Simulation summary

r2SCAN run on Ga₂Al₄S₉ [Cmc2₁] finished: shear modulus G = 20 GPa, modulus of elasticity in tension = 51 GPa
r2SCAN+rVV10 run on rock-salt PbS finished: shear modulus G = 33 GPa, modulus of elasticity in tension = 84 GPa [expt.: shear modulus = 31.9 GPa (galena, 298 K, isotropic average), Young's modulus = 70.2 GPa (rock salt, ultrasonic sound velocity)]
r2SCAN run on RbSrFe4P4 [P4/mmm] finished: shear modulus G = 31 GPa, modulus of elasticity in tension = 76 GPa
r2SCAN run on Pb₂TiSnO₆ [P4mm] finished: shear modulus G = 59 GPa, modulus of elasticity in tension = 154 GPa
r2SCAN+rVV10 run on KMgP [P4/nmm] finished: shear modulus G = 22 GPa, modulus of elasticity in tension = 56 GPa
r2SCAN+rVV10 run on CdIn2SnN4 [Pmn21] finished: shear modulus G = 52 GPa, modulus of elasticity in tension = 140 GPa
r2SCAN run on Ni₃CuZn₄ [I4/mmm] finished: shear modulus G = 65 GPa, modulus of elasticity in tension = 172 GPa
r2SCAN run on RbBiO₂ [C2/c] finished: shear modulus G = 16 GPa, modulus of elasticity in tension = 39 GPa
r2SCAN+U run on MnFe2TiO6 [R-3] finished: shear modulus G = 79 GPa, modulus of elasticity in tension = 207 GPa
r2SCAN run on CsRbHfWB₂O₉ [C2] finished: shear modulus G = 19 GPa, modulus of elasticity in tension = 47 GPa
r2SCAN+rVV10 run on MgSb₂I₂ [R3̄m] finished: shear modulus G = 11 GPa, modulus of elasticity in tension = 28 GPa
r2SCAN run on Ag2MgGeTe4 [I-42m] finished: shear modulus G = 14 GPa, modulus of elasticity in tension = 37 GPa